rhombohedral NaYBi$_2$O$_6$ (space group R3, no. 146) was studied in PBEsol, where its effective mass of electrons equals 0.61 m0.
zircon-type BiVO$_4$ was studied in HSE06, where its theoretical energy band gap equals 3.9 eV.